Calculated properties

Task: estimate the r2SCAN+rVV10 result for an isolated TiO2(100) slab of 8 cation layers cleaved from bulk anatase (I41/amd) (2×1 slab model with a 72 Å² cross section, 7 H2O added to each of its two faces) (remark: not checked against measurements; these methods wrongly put other TiO2 phases below rutile).
Answer: total energy minus the energies of bulk rutile (P42/mnm) and isolated H2O at 0 K -160.2 meV per cation and bulk energy difference ΔE (parent crystal minus P42/mnm rutile) -4.3 meV per cation